Task: estimate the RPBE ΔSCF on r2SCAN+rVV10 geometries result for a surface Ti atom (bonded to 8 Si, and to F of the adsorbate; 0.1 Å above the adsorbate-free surface's top heavy atom) beside reacted CF2 (split into CF (on Si and Ti) and F (on Ti)) on bare C54-TiSi2(001) (coverage 0.64 per nm²) (remark: its lab check passed, but had no case like this; the thin slab distorts; the surface is metastable, as it has a lower form; its calibration, in a metal, may not carry over; other products may be lower).
Answer: Ti 2p3/2 core-level binding energy relative to E_F (calibrated against one experimental peak) 454.53 eV

Q: What does r2SCAN give for a silicon monovacancy near the interface of HfSiO4 with the (001) face of silicon (0.4 Å into the Si from interface 1, the upper (001) face of Si against HfSiO4, at a site bonded to 2 O + 2 Si) (remark: one site in one model; one charge is only metastable; includes a wider rearrangement of the stack; not converged with the cell's size; the same calculation in HSE06 missed its lab check)?
A: The thermodynamic charge-state transition energy (0/-1) from the top of the silicon valence band is 1.15 eV and the thermodynamic charge-state transition energy (0/-2) from the top of the silicon valence band is 0.89 eV.

Task: estimate the LAK with a full core hole on r2SCAN geometries result for an O atom (neighbours Zn at 1.97 Å (which has 4 O), Zn at 2.03 Å (5 O), In at 2.21 Å (6 O), In at 2.22 Å (6 O); 3.74 Å from the defect) at an O vacancy (charge +2; the missing O was bonded to 3 In; nearest metals In at 2.1 Å, In at 2.3 Å, In at 2.9 Å, Zn at 2.9 Å and Zn at 3.1 Å) in a-In-Zn-O (cation ratio In:Zn = 1:5) (smeared by 1 eV, energy axis anchored to the peak position measured for ZnO) (remark: not checked against measurements; a learned potential made the glass; includes a lasting rearrangement of the glass).
Answer: O K-edge XANES peak height (absolute cross section, peak 1 of 3) 0.98 Mb, O K-edge absorption cross section at the 2nd of 3 peaks 0.94 Mb and σ_peak (O K-edge XAS, peak 3 of 3) 0.81 Mb

Q: What does r2SCAN+rVV10 give for the band of the antisymmetric N-H stretch of NH2 bonded to Si (the higher in wavenumber of 2 such; one mode per cell) at the reacting site before the step N-H* + Hf(NMe2)4 → N-Hf(NMe2)3* + HNMe2 on Si3N4 (amorphous, surface NH2: 4.3 nm⁻², surface NH: 4.3 nm⁻²) (in-plane cell area of 1.2 nm²) (remark: such values missed their lab check in r2SCAN+rVV10; one small patch, and a learned potential made the glass)?
A: The harmonic frequency ω is 3603 cm^-1, the anharmonic frequency (Morse estimate) is 3444 cm^-1 and the harmonic vibrational frequency upon H-to-D isotopic substitution is 2656 cm^-1.

Task: estimate the r2SCAN+rVV10 result for one In atom on free-standing pristine monolayer 1H-WSe2, at 6% biaxial tension (at the transition state for passing through).
Answer: d_⊥ from the sheet mid-plane 2.04 Å, Bader charge of In 0.72 e, Hirshfeld magnetic moment of In 0.18 Bohr magnetons, net spin moment 1 Bohr magnetons, shortest In–Se interatomic distance 2.56 Å and shortest In–W interatomic distance 3.04 Å

Q: What does ωB97M-V//ωB97X-D3(BJ) give for gaseous Pt(NH2)(acac)⁻ (anion of: (acetylacetonato)(amido)platinum)?
A: The ground state multiplicity M is 2.

Task: estimate the r2SCAN result for an Pt atom occupying an Pd site in amorphous Pd80Si20 (averaged over the different sites) (remark: not checked against measurements; a learned potential made the glass).
Answer: substitutional energy with respect to bulk platinum and bulk palladium -0.01 eV

Task: estimate the r2SCAN+rVV10//rev-vdW-DF2 result for the reaction CH3CH2I* → CH3CHI* + H* on Rh(111) precovered with 1.9 (EtCp) per nm² (1.57 nm² cell) (remark: not checked against measurements; the slab's lower magnetic state isn't used).
Answer: reaction energy for separately adsorbed reactants and products 0.22 eV

Q: What does r2SCAN give for iridium diffusing interstitially in tantalum(III) nitride in P-62m, #189?
A: The iridium Bader net charge in the minimum-energy state is -1.52 e, the magnetic moment of the iridium atom in the minimum-energy configuration is 0 Bohr magnetons, the ΔV_rel (ground state) is 23.1 Å³, the shortest Ir–Ta interatomic distance in the most stable configuration is 2.25 Å and the shortest Ir–N interatomic distance in the most stable configuration is 2.29 Å.

Task: estimate the HSE06 ΔSCF on r2SCAN geometries result for a Ga atom (neighbours O at 1.85, 1.87, 2.15 and 2.16 Å; H at 1.58 Å; nearest metal In at 3.29 Å; 1.58 Å from the defect) at an O vacancy holding two H (charge +2; as one H on metal and a hydroxyl; the missing O was bonded to 2 In and 2 Ga; nearest metals Ga at 1.9 Å, Ga at 2.4 Å, In at 2.5 Å, In at 3.0 Å and In at 3.4 Å) in amorphous In-Ga-Zn oxide (In:Ga:Zn = 2:3:1) (remark: not checked against measurements; a learned potential made the glass; without the cell's charged background, about 0.2 eV higher per unit of positive charge).
Answer: XPS chemical shift ΔE_b of the Ga 2p level relative to its mean in the defect-free film 0.14 eV

Task: estimate the PBEsol ΔSCF on r2SCAN geometries result for the (S_N–F_N) defect complex in gallium mononitride (charge +1, atom: S with 4 Ga at 2.26 to 2.38 Å, part of the defect) (remark: such values missed their lab check, which had only other elements).
Answer: S 2p XPS chemical shift vs. S on the N site (q = +1) -0.17 eV

Task: estimate the LAK on r2SCAN geometries result for an O atom (bonded to 3 In and 1 Ga at 1.84 to 2.57 Å) in amorphous In-Ga oxide (In:Ga = 2:1) (defect-free, quenched sample 4) (remark: such values missed their lab check; a learned potential made the glass).
Answer: ¹⁷O quadrupolar coupling constant C_Q 2.77 MHz

Q: What does LAK on r2SCAN geometries give for Ia-3 In2O3 with 4.8×10²⁰ Ge atoms/cm³ occupying 1.56% of the In positions (neutral dopants periodically arranged on sites of symmetry -3 with 6-fold oxygen coordination, undoped lattice constants from r2SCAN, SOC omitted) (remark: not checked against measurements; another form is close in energy, and other methods may prefer it)?
A: The Fermi level relative to the conduction band minimum of the undoped host at the same electron concentration with a jellium background is 0.814 eV.

Q: What does r2SCAN+rVV10 give for the band of the Si-O stretch of OH bonded to Si (mixed with the bend of OH bonded to Si; motion of the slab's own bonds; 5 modes per cell) at the reacting site before the step O-H* + Hf(NEtMe)4 → O-Hf(NEtMe)3* + HNEtMe on OH-terminated α-cristobalite SiO2(101) with 4.9 single Si-OH groups per nm² (in-plane cell area of 1.6 nm²)?
A: The mean bond length ⟨r⟩ of the stretching bonds is 1.630 Å, the axial component of the bond's Cartesian interatomic force constant is 26.4 eV/Å² and the share of the assigned vibration in the band is 51 %.

Task: estimate the PBEsol ΔSCF on r2SCAN+rVV10 geometries result for an I atom (bonded to Co and Si of the surface) of reacted TiI4 (split into I3Ti (on Co and Si) and I (on Co and Si)) on clean CoSi2(111) surface with Si–Co–Si trilayer termination (adsorbate coverage of 0.91 per nm²) (remark: its lab check passed, but had no case like this; other products may be lower).
Answer: I 3d5/2 core-level binding energy relative to E_F (calibrated against one experimental peak) 619.54 eV

Q: What does r2SCAN give for the (H_i–H_i) defect complex in zinc telluride (charge 0, nearly D2d symmetry, local vibrational mode: the highest of 4, mainly a stretch of H-H)?
A: The Δω_harm (H → D at both defect H atoms) is -1237.6 cm^-1 and the ratio of harmonic wavenumbers before and after replacing both H atoms in the defect with deuterium is 1.414.

Task: estimate the optB88-vdW//rev-vdW-DF2 result for the reaction 7 AlH3(N(CH3)3)(g) + ZrCl4(g) → ZrAl3(s) + 4 AlH2Cl(g) + 7 N(CH3)3(g) + 13/2 H2(g) (remark: this method missed its lab check, putting depositions too far uphill).
Answer: reaction energy (electronic) 3.82 eV, reaction free energy at 200 °C with each gas at 1 bar -2.66 eV, reaction free energy at 300 °C with each gas at 1 bar -3.88 eV and reaction free energy at 400 °C with each gas at 1 bar -5.11 eV

Task: estimate the r2SCAN ΔSCF on r2SCAN+rVV10 geometries result for an F atom (in F5W; bonded to W; F-W 1.83 Å; one of 2 alike) of reacted WF6 (split into F5W (on In and O) and F (on In)) on In2O3(111) (bixbyite, clean surface) (adsorbate coverage of 0.56 per nm²) (remark: not checked against measurements; other products may be lower).
Answer: ΔBE_initial(F 1s) vs. F bonded to W in WF6(g) -0.60 eV

Q: What does r2SCAN ΔSCF on r2SCAN+rVV10 geometries give for a Zn atom (in C2H5Zn; bonded to C, and to 5 Cu of the surface) of the adsorbed product of the step ZnEt2 → ZnEt* + Et* on pristine Cu(110) (adsorbate coverage of 0.93 per nm²) (remark: its lab check passed, but had no case like this; its calibration, in a metal, may not carry over; the product may have lower forms)?
A: The Zn 2p3/2 core-level binding energy relative to E_F (calibrated against one experimental peak) is 1021.04 eV.

Q: What does r2SCAN + Kubo-Greenwood on PBEsol geometries give for randomly placed Sc atoms on Al sites in ScAl in Pm-3m (6.1 per 100 lattice sites, or 12% of the Al sites, begun with parallel moments, atoms at rest, averaged over directions) (remark: this functional tends to overestimate metals' moments; relaxed without spin)?
A: The spin-resolved residual resistivity for spin aligned with the starting magnetization is 300 μΩ·cm and the single-spin-channel residual resistivity ρ_0 (spin antiparallel to the initial magnetisation) is 220 μΩ·cm.

Q: What does PBEsol give for the band of the bend of OH bonded to two Al (the 3rd highest in wavenumber of 4 such; one mode per cell) at the reacting site after the step O-H* + HfCl4 → O-HfCl3* + HCl on a-Al2O3 surface at a coverage of 7.2 OH/nm² (in-plane cell area of 1.1 nm²) (remark: not checked against measurements; one small patch, and a learned potential made the glass; other bonds also changed, which the equation doesn't show; the product may have lower forms; rough, from few k-points)?
A: The in-plane IR intensity per cell (x + y) is 77 km/mol.

Q: What does HSE06 (relaxed in HSE06) give for F on O's site in amorphous In-Ga-Zn oxide (In:Ga:Zn = 2:1:3) (at an O site originally bonded to Ga at 1.84 Å, Zn at 2.00 Å, Ga at 2.15 Å, In at 2.18 Å) (remark: a learned potential made the glass; not checked against measurements; one site in one model)?
A: The Fermi level, counted upwards from the conduction band minimum, at which the ion takes two electrons and parts into a neutral O vacancy and a distant ion (charge +1) is 0.50 eV.

Task: estimate the r2SCAN with HSE06 band edges result for Pd on Ga's site in zinc-blende GaP in F-43m (with the pure elements as reservoirs) (remark: not checked against measurements).
Answer: defect formation energy with E_F halfway between the VBM and CBM 1.83 eV and most stable charge state with the Fermi level at midgap -1 e

Q: What does PBEsol on HSE06 geometries give for the (Y_Hf–C_O) defect complex in ferroelectric orthorhombic hafnium(IV) oxide (charge 0, spin 1/2, on the O site with 4 Hf at a mean 2.18 Å, about C1 symmetry, nucleus: O with 2 Hf at 1.99 to 2.11 Å and 1 Y at 2.26 Å, 2.62 Å from the atom with the most spin) (remark: the electron may be partly the host's own)?
A: The ¹⁷O Fermi contact term is -15.3 MHz, the A_dip(¹⁷O) (A∥ = A_iso + 2A_dip) is -5.88 MHz, the ¹⁷O quadrupolar coupling constant C_Q is 1.03 MHz and the Voronoi spin population of the atom is 0.042 electrons.

Q: What does HSE06 on r2SCAN geometries give for a Zn atom (neighbours O at 2.00, 2.05, 2.06 and 2.07 Å; H at 1.71 Å; nearest metal In at 3.08 Å; 1.71 Å from the defect) at an O vacancy with one H 2.9 Å away (charge -1; as H on metal; the missing O was bonded to 1 In, 1 Ga and 2 Zn; the metals nearest to the vacant site are Ga at 1.7 Å, In at 1.9 Å, Zn at 2.2 Å, Zn at 2.3 Å and In at 3.6 Å) in amorphous In-Ga-Zn oxide (In:Ga:Zn = 3:2:1) (remark: such values missed their lab check; a learned potential made the glass; it may ionize in a larger cell; metals trap two of the electrons, and in HSE06 such forms are almost never as stable as charge +1)?
A: The ⁶⁷Zn NQCC (C_Q) is 17.8 MHz and the η (EFG) is 0.47.

Q: What does rev-vdW-DF2 give for the surface reaction SiH2I2* → SiHI2* + H* over IrSi(011), Si-terminated, axes b < a < c, with a preadsorbed F density of 5.1 per nm² (in-plane cell area 1.57 nm²) (remark: this method missed its lab check on clean surfaces' barriers; the saddle is mainly another motion than the bond's breaking; the clean surface's value is doubtful)?
A: The TS energy shift, covered minus clean surface, gas-referenced is -0.08 eV.

Q: What does r2SCAN give for an In atom (with a share of the trapped electrons; neighbours O at 2.09, 2.10, 2.22 and 2.26 Å; nearest metal Ga at 2.68 Å; 2.65 Å from the defect) at interstitial H (charge -1; as a hydroxyl; nearest metals Ga at 2.4 Å, Zn at 2.4 Å, In at 2.7 Å, Ga at 3.0 Å and Ga at 3.0 Å) in amorphous In-Ga-Zn oxide (In:Ga:Zn = 1:3:2) (remark: such values missed their lab check, which had only other elements; a learned potential made the glass; metals trap two of the electrons, and in HSE06 such forms are almost never as stable as charge +1)?
A: The ¹¹⁵In NQCC (C_Q) is 351 MHz and the η (EFG) is 0.55.

Task: estimate the r2SCAN+rVV10 result for the reaction Cl(g) → Cl(surface) on initially bare Ge(100), with buckled dimers (p(2×2)), after adsorbing 9.4 Cl per nm² (1.28 nm² cell) (remark: this method missed its lab check on metals; a rebuilt layer, which a real surface needn't reach).
Answer: average reaction energy from zero to this coverage -3.23 eV

Q: What does PW6B95-D3(BJ)//ωB97X-D3(BJ) give for GeH4 + SiF2 → GeH3SiHF2 (insertion, gas phase)?
A: The molar reaction enthalpy Δ_rH at T = 298 K is -132.7 kJ/mol.

Q: What does ωB97X-D3(BJ) give for the transition state of the gas-phase ligand exchange Mo((CH3)3CN)2(N(CH3)2)2 + BH3 → MoH((CH3)3CN)2(N(CH3)2) + BH2N(CH3)2 (singlet path, step 2 of 2)?
A: The length of the Mo–N bond that is cleaved in the reaction is 2.99 Å, the bond order (Mayer) of the Mo–N bond broken on going from reactants to products is 0.05, the length of the B–H bond that is cleaved in the reaction is 1.92 Å, the bond order (Mayer) of the B–H bond broken on going from reactants to products is 0.15, the molybdenum–hydrogen distance for the bond that the reaction forms is 1.73 Å and the Mayer bond order (MBO) of the Mo–H bond created during the reaction is 0.81.

Q: What does LAK on r2SCAN geometries give for a Ga atom (bonded to 4 O; 3.37 Å from the defect) at an O vacancy (charge +2; the missing O was bonded to 3 Ga; nearest metals Ga at 2.4 Å, Ga at 2.8 Å, Ga at 2.9 Å, Ga at 3.2 Å and Ga at 3.3 Å) in amorphous In-Ga-Zn oxide (In:Ga:Zn = 1:4:1) (remark: such values missed their lab check; a learned potential made the glass; includes a lasting rearrangement of the glass)?
A: The ⁷¹Ga quadrupole coupling C_Q (eQV_zz/h) is 21.8 MHz.

Q: What does r2SCAN give for the Au_Nb defect in trigonal lithium metaniobate (remark: this charge state isn't settled)?
A: The Bader charge on Au for defect charge state q = +4 is 1.70 e, the Bader charge on Au for defect charge state q = +3 is 1.86 e, the Bader charge on Au for defect charge state q = +2 is 1.83 e and the Bader charge on Au for defect charge state q = +1 is 1.83 e.